Calculated properties

## FePd2PtNi4 (Pmmm)
EAM (force field) results
min. optical phonon freq. at Γ (imag. as negative): 97.99 cm⁻¹